DFT results

When tetrakis(dimethylamido)hafnium adsorbed on a full inhibitor layer of FC6H4NH2 (bound by FC6H4NH2 → C6H5NF* + ½ H2; 2.7 per nm²), less one molecule per cell, on pristine W(110) (lateral cell area 1.48 nm², under 10 Pa of gas) is calculated with transition-state theory on r2SCAN+rVV10 (remark: not checked against measurements; with estimated vibrations), the log₁₀ of the equilibrium fractional surface coverage of the undissociated molecule at 250 °C, reactions excluded is -7.6.

We ran transition-state theory on r2SCAN+rVV10 on MoCl5 adsorbed on a full inhibitor layer of butanethiol (bound by BuSH + F* → C4H9S* + HF; 4.2 per nm²), less one molecule per cell, on amorphous HfO$_{2}$ with a surface F density of 6.7 nm⁻² (lateral cell area 1.19 nm², under 10 Pa of gas) (remark: not checked against measurements; one patch of a glass that a learned potential made; the slab has a lower form; with estimated vibrations) and found that its log₁₀ of the equilibrium fractional surface coverage of the undissociated molecule at 400 °C, reactions excluded is -7.0.